First-principles data

r2SCAN+rVV10 gives the reaction H2O → OH* + H* (dissociative adsorption) on h-BN (monolayer) (cell area 1.35 nm²) a final-state H–N bond length (new bond) of 1.04 Å and a final-state O–B bond length (new bond) of 1.47 Å.
PBEsol on r2SCAN geometries predicts that a W vacancy (in the electrode's outer plane that the polarization points towards; nearest its centre are O at 1.4 Å, W at 2.2 Å and O at 2.3 Å) in a stack of W(001)/orthorhombic Hf<sub>0.5</sub>Zr<sub>0.5</sub>O<sub>2</sub>/W(001) stack with 6.0 extra O atoms per nm² (remark: atoms' shifts narrowly missed their lab check; one small model of the interface; the stack has a lower, rebuilt form; includes a wider rearrangement of the stack; atoms move off their sites) has an initial-state Zr 3d XPS shift produced by the defect at a single atomic site 2.9 Å from its center of 0.85 eV, an initial-state O 1s XPS shift produced by the defect at a single atomic site 2.9 Å from its center of 0.03 eV, a defect-induced initial-state W 4f binding-energy shift for one atom 3.1 Å from the defect center (lower-valued of 2 site types at that distance) of -0.04 eV, a change in W 4f binding energy on introducing the defect (initial-state model, single atom, higher in value of 2 kinds of site 3.1 Å from the defect centre) of 0.16 eV, an initial-state W 4f XPS shift produced by the defect at a single atomic site 3.4 Å from its center of -0.34 eV and an initial-state O 1s XPS shift produced by the defect at a single atomic site 3.5 Å from its center of 0.39 eV.
rev-vdW-DF2 predicts that the reaction Ir(CH2CHCHCH2)(Cp)* + O* → Ir(CH2CHCHCH)(Cp)* + OH* on Ir(100) (remark: this method puts whole depositions too far uphill) has a surface reaction energy ΔE, each adsorbate in its own cell of -3.79 eV.
HSE06-D3(BJ)//r2SCAN+rVV10 gives the reaction Zr* + 4 F* + DME(g) → Zr vacancy + ZrF4(DME)(g) (DME = 1,2-dimethoxyethane) at a top Zr atom (originally bonded to 6 F) on β-ZrF4(100) (1.54 nm² cell) (remark: not checked against measurements) an overall reaction energy per atom removed of 1.90 eV.
r2SCAN meta-GGA predicts that substitutional titanium on the zirconium site in monoclinic zirconium oxide in #14 (total magnetization (μB): 0 for q = 0, 1 for q = -1) (remark: the host also self-traps holes; such energies were too low in their lab check) has a vertical emission energy for radiative hole capture at charge state -1 of 2.47 eV.
r2SCAN meta-GGA predicts that a Zn atom (bonded to 4 O; 3.25 Å from the defect) at an O vacancy (charge 0; the missing O was bonded to 3 In and 1 Ga; nearest metals In at 1.9 Å, In at 2.1 Å, In at 2.3 Å, Ga at 2.9 Å and Zn at 3.3 Å) in amorphous In-Ga-Zn oxide (In:Ga:Zn = 3:1:2) (remark: not checked against measurements; a learned potential made the glass; with the core hole its sign may differ) has an initial-state zinc 1s core-electron binding energy minus its mean value in the film without defects of -0.32 eV and an initial-state Zn 1s core-level binding energy shift relative to the same atom in the defect-free structure of -0.24 eV.
r2SCAN+rVV10 predicts that a 6-atom Nb cluster on bare cubic TaN(100), distorted (lowest form found, unreacted with the surface) (remark: this method missed its lab check; rests on an intact structure that is metastable against reacting with the surface; the slab's magnetism may be an artefact; a soft, vacancy-free slab, unlike the real crystal) has an E<sub>b</sub>/n relative to isolated adatoms (positive = attractive) of 1.71 eV, an E<sub>detach</sub> (one atom to an isolated adatom) of 2.66 eV, an E/atom above the bulk metal of 0.94 eV, a binding energy per atom relative to free atoms (positive = bound) of 5.82 eV, a dissociation energy into adsorbed 4-atom and 2-atom clusters of 2.38 eV and a dissociation energy into adsorbed 3-atom and 3-atom clusters of 3.63 eV.
DFT (PBEsol) gives a Na adatom on W(100) (remark: the same calculation in r2SCAN+rVV10 missed its lab check on barriers) an E<sub>a</sub> for hopping along the fast-diffusion direction of 0.142 eV and a hopping barrier in the direction with the second-lowest diffusion barrier of 0.166 eV.
r2SCAN + one-dimensional multiphonon theory with HSE06 coupling predicts that the gallium self-interstitial in zinc-blende gallium monophosphide (total magnetization (μB): 0 for q = +1, 1 for q = 0) (remark: one charge is never the lowest (negative U); one vibration describes it poorly; from an extrapolated curve; other routes probably dominate; such values missed their lab check badly, and real capture can be far faster) has a σ<sub>n</sub> (direct multiphonon, 300 K, q = +1) of 1.7e-17 cm².
rev-vdW-DF2 predicts that an ordered monolayer of the carboxylic acid C12H24O3 (R-COOH → RCOO* + ½ H2, R = 11-hydroxyundecyl) on bare Au(111) (4.58 molecules per nm², 1 per cell) (remark: this kind of calculation missed its lab check; such tilts were far too large; without the herringbone reconstruction) has a tail-group tilt (from surface normal) of 38 degrees.
HSE06 hybrid DFT predicts that an O vacancy with added H and Cl near the interface of SiO2 on Si0.75Ge0.25(001) strained to Si (0.3 Å from interface 1 on the Si<sub>0.75</sub>Ge<sub>0.25</sub> side) (remark: one site in one model; not checked against measurements) has a binding energy (positive if bound) relative to free H and Cl atoms, charge 0 before and after of 5.36 eV, a binding energy (positive if bound) relative to a free H atom and a free Cl atom (Fermi level at the VBM of Si0.75Ge0.25) of 5.36 eV, a binding energy (positive if bound) relative to a free H atom and a free Cl atom (Fermi level at mid-gap of Si0.75Ge0.25) of 5.36 eV and a binding energy (positive if bound) relative to a free H atom and a free Cl atom (Fermi level at the CBM of Si0.75Ge0.25) of 5.36 eV.
LAK on r2SCAN geometries gives an O atom (bonded to 1 In and 4 Zn at 1.96 to 2.60 Å) in amorphous In-Ga-Zn-O (In:Ga:Zn = 1:3:6) (quenched sample no. 5, free of defects) (remark: such values missed their lab check; a learned potential made the glass) a ¹⁷O quadrupole coupling C_Q (eQV_zz/h) of 1.39 MHz.
PBE0-D3(BJ)/SMD//B3LYP-D4 gives Ge–Sn bond oxidation in GeF<sub>3</sub>-SnH<sub>3</sub> (GeSn cluster model) by aqueous H<sub>2</sub>O<sub>2</sub> (3 additional explicit water molecules, 1 M etchant, stepwise oxidation, alternative to the lowest pathway found) (remark: this method missed its lab check; rough, as a constrained structure stands in for a saddle) a Gibbs free energy of activation ΔG‡ at 25 °C for the greatest climb from the reactants or any previously reached minimum of 80.9 kJ/mol.
r2SCAN meta-GGA gives a Ga atom (bonded to 5 O; 2.67 Å from the defect) at interstitial H (charge -1; as a hydroxyl; nearest metals Ga at 2.6 Å, Ga at 2.7 Å, In at 2.9 Å, Ga at 3.0 Å and Ga at 3.4 Å) in a-InGaZnO<sub>4</sub> (remark: not checked against measurements; a learned potential made the glass; metals trap two of the electrons, and in HSE06 such forms are almost never as stable as charge +1; includes a lasting rearrangement of the glass; without the cell's charged background, about 0.2 eV higher per unit of positive charge; with the core hole its sign may differ) an initial-state gallium 1s core-electron binding energy minus its mean value in the film without defects of -0.05 eV and an initial-state Ga 1s core-level binding energy shift relative to the same atom in the defect-free structure of 0.20 eV.
HISS gives the nitrogen vacancy with an added oxygen atom near the interface of Si<sub>3</sub>N<sub>4</sub> deposited on the polar faces of Al<sub>0.25</sub>Ga<sub>0.75</sub>N (1.4 Å into amorphous Si<sub>3</sub>N<sub>4</sub> from interface 2 (N face, (000-1), of Al<sub>0.25</sub>Ga<sub>0.75</sub>N)) (remark: one site in one model; shallow levels aren't counted) a charge state with minimum formation energy at the Al<sub>0.25</sub>Ga<sub>0.75</sub>N VBM of 1 e and a stable charge state at the CBM of Al<sub>0.25</sub>Ga<sub>0.75</sub>N of -1 e.
r2SCAN+rVV10 on rev-vdW-DF2 geometries gives an ordered monolayer of the thiol C7H8S (R-SH → RS* + ½ H2, R = benzyl) on pristine Al(111) (Γ = 4.15 molecules nm⁻², 2/cell) (remark: not checked against measurements) a work function of the bare surface of 4.15 eV.
HSE06 on r2SCAN+rVV10 geometries predicts that rock salt-type AlN:Mg,Ge (16.7% Mg, 16.7% Ge, relative to all cations) (zero stress, one Al<sub>32</sub>Mg<sub>8</sub>Ge<sub>8</sub>N<sub>48</sub> special quasirandom structure (SQS)) (remark: this method missed its lab check) has a theoretical band gap (counting any defect levels) of 3.79 eV.
LAK on r2SCAN geometries predicts that rutile GeO<sub>2</sub> (P42/mnm) with Cl at 3.12% of the O positions and a dopant density of 2.2 × 10²¹ /cm³ (neutral dopants in a periodic supercell, undoped r2SCAN lattice parameters, without SOC) (remark: the same calculation in HSE06 missed its lab check) has a Fermi level relative to the valence band maximum of 4.306 eV, a blue shift of the absorption edge of 1.742 eV, an optical effective mass of electrons m*<sub>opt</sub> of 0.605 mₑ and a bare plasma energy of 2.26 eV.
r2SCAN meta-GGA gives an In atom (bonded to 6 O; to 5 O without the defect; 3.59 Å from the defect) at an O vacancy (charge +2; the missing O was bonded to 1 In and 2 Ga; nearest metals Ga at 1.9 Å, Ga at 2.1 Å, In at 2.4 Å, In at 3.4 Å and In at 3.6 Å) in non-crystalline In-Ga oxide of metal composition In:Ga = 1:1 (remark: not checked against measurements; a learned potential made the glass; without the cell's charged background, about 0.2 eV higher per unit of positive charge; with the core hole its sign may differ) an initial-state indium 1s core-electron binding energy minus its mean value in the film without defects of 0.30 eV and an initial-state In 1s core-level binding energy shift relative to the same atom in the defect-free structure of 0.62 eV.
r2SCAN-D4//ωB97X-D3(BJ) gives gaseous Co(SiClF2)Cl (remark: a ground state's spin is unsure) a doublet-minus-quartet energy of -8.0 kJ/mol.
DFT (PBEsol) predicts that La-doped t-Hf<sub>0.5</sub>Zr<sub>0.5</sub>O<sub>2</sub> (P42/nmc) with 6.25% cation substitution, 1.56% charge-compensating and 1.56% uncompensated O vacancies per O site (zero stress, one Hf<sub>15</sub>Zr<sub>15</sub>La<sub>2</sub>O<sub>62</sub> special quasirandom structure (SQS)) (remark: the same calculation in r2SCAN+rVV10 missed its lab check; the tetragonal cell is distorted, and is tetragonal only on average) has a total energy difference with respect to the polar Pca2_1 polymorph of 9.4 meV per formula unit.
r2SCAN meta-GGA predicts that a (10-10)-oriented surface of MoP (molybdenum monophosphide) in #187 (WC-type structure, 16.8 Å slab, cut between atomic planes 1.87 Å apart, with P outermost on one side and Mo on the other, reconstructed in a cell of 6.36 × 6.47 Å) (remark: r2SCAN probably overstates the clean faces' magnetism) has a work function φ (on the side cut with P outermost) of 5.39 eV and a work function φ (on the side cut with Mo outermost) of 4.94 eV.
ωB97M-V/C-PCM//B3LYP-D4 predicts that Si–O bond cleavage in Si(OH)<sub>2</sub>F-OSi(OH)<sub>3</sub> (a cluster model of SiO<sub>2</sub>) by HF in aqueous solution (no further explicit waters, etchant at 1 mol/L, associative path) (remark: this method missed its lab check) has a Gibbs energy change ΔG for forming the prereaction complex from the separated reactants at 25 °C of 3.9 kJ/mol, an activation free energy ΔG‡ from the isolated reactants to TS1 at 25 °C (H transfer with formation of the Si-F bond) of 99.2 kJ/mol, a G<sub>rel</sub> of the intermediate (adduct, 25 °C, separated reactants as reference) of 2.0 kJ/mol, a Gibbs free energy of TS2 (Si–O bond cleavage with H transfer) relative to the separated reactants at 25 °C of 96.3 kJ/mol and a Gibbs free energy of the product complex relative to the separated reactants at 25 °C of -6.1 kJ/mol.
HSE06 on r2SCAN geometries gives an O atom (bonded to 3 Ga; 2.76 Å from the defect) at an O vacancy (charge 0; the missing O was bonded to 1 Ga and 2 Zn; nearest metals Ga at 1.4 Å, Zn at 1.5 Å, Zn at 1.8 Å, Ga at 3.3 Å and Ga at 3.4 Å) in amorphous Ga-Zn oxide (Ga:Zn = 1:1) (remark: such values missed their lab check; a learned potential made the glass) a ¹⁷O quadrupole coupling C_Q (eQV_zz/h) of 5.25 MHz.
HSE06 on r2SCAN+rVV10 geometries gives polar orthorhombic (Pca21) ZrO<sub>2</sub> with N on 3.12% of the anion sites and F on 3.12% of the anion sites (uniform P → −P switching, O through the cation planes via Pbcm, unstressed Zr<sub>32</sub>O<sub>60</sub>N<sub>2</sub>F<sub>2</sub> cell) a theoretical band gap (at the transition state) of 5.05 eV.
HSE06 (partly with r2SCAN force constants) + T-matrix and Boltzmann transport gives substitutional tantalum on the aluminum site in zinc-blende aluminium arsenide in #216 (defect charge +2, concentration 1e20 cm⁻³, carrier-phonon scattering not included) (remark: the same calculation in r2SCAN missed its lab check on dopants that give free carriers; from a small supercell, whose images affect the defect strongly) a mean phonon-defect scattering rate at 0.5 THz (mass perturbation only) of 0.074 ns⁻¹, a mean phonon-defect scattering rate at 1 THz (mass perturbation only) of 1.9 ns⁻¹, a mean phonon-defect scattering rate at 1.5 THz (mass perturbation only) of 28 ns⁻¹, a mean phonon-defect scattering rate at 2 THz (mass perturbation only) of 200 ns⁻¹, a mean phonon-defect scattering rate at 3 THz (mass perturbation only) of 45 ns⁻¹ and a mean phonon-defect scattering rate at 4 THz (mass perturbation only) of 41 ns⁻¹.
r2SCAN meta-GGA predicts that a vacancy on the silicon sublattice in WSi<sub>2</sub> (tungsten silicide) in #139 has a defect relaxation volume (300-site supercell) of -2.8 Å^3.
r2SCAN meta-GGA predicts that near-interfacial V_O defect with one H atom added, a-La<sub>2</sub>O<sub>3</sub> on a-SiO<sub>2</sub> (1.6 Å deep in a-SiO<sub>2</sub>, measured from interface 1) (remark: one site in one model; the defect moves or rebonds away from this site; the passivant doesn't stay bonded at the defect; an unsure charge correction; its depth differs with its charge; not checked against measurements) has a H dissociation energy to interstitial H 3.5 Å into a-SiO<sub>2</sub>, E<sub>F</sub> at the VBM of a-La<sub>2</sub>O<sub>3</sub> of 1.07 eV.
r2SCAN meta-GGA gives an iron interstitial defect in Ni<sub>3</sub>Si (trinickel silicide) in #221 (remark: not checked against measurements; it pushes an atom of Ni off its site) an E<sub>sol</sub>(Fe) vs. bulk Fe of 4.13 eV.
binary-encounter-Bethe (BEB) theory on G0W0 levels//ωB97X-D3(BJ) gives gaseous GeH3(iBu) (name: isobutylgermane) (remark: not checked against measurements) an electron energy at the ionization cross section maximum of 68 eV.
HSE06 on r2SCAN geometries predicts that Mg_Si at the Si core of the 90° Shockley partial dislocation in SiC (carborundum) in #216 (Burgers vector 1/6⟨112⟩, line along ⟨110⟩, glide plane (111), core structure: glide set, with the double-period reconstruction, one defect per 12.3 Å of line) (remark: not checked against measurements) has a stable q (core site, E<sub>F</sub> − E<sub>V</sub> = E<sub>g</sub>/2) of 0.00 e, a stable q (bulk site, E<sub>F</sub> − E<sub>V</sub> = E<sub>g</sub>/2) of -1 e, a +2/+1 charge-state transition energy at the dislocation core, referenced to the bulk valence band edge of 0.94 eV, a +1/0 charge-state transition energy at the dislocation core, referenced to the bulk valence band edge of 0.94 eV, a 0/-2 charge-state transition energy at the dislocation core, referenced to the bulk valence band edge of 1.96 eV and a charge transition level ε(+1/0) in the bulk, relative to the VBM of 0.48 eV.
r2SCAN+rVV10 gives a surface Ge atom (bonded to H and 2 Ge, and to O of the adsorbate; 1.5 Å below the adsorbate-free surface's top heavy atom) beside reacted O2 (inserted into a surface Ge-Ge bond) on Ge(100)-(2×1):H,OH with one of each on every dimer and all OH along the same edge of the row (adsorption density 0.78 nm⁻²) (remark: other products may be lower) a Ge-H bond distance of 1.54 Å, a shortest Ge–Ge bond of 2.43 Å, a longest Ge-Ge bond distance of 2.45 Å and a Ge–O bond length to the adsorbate of 1.83 Å.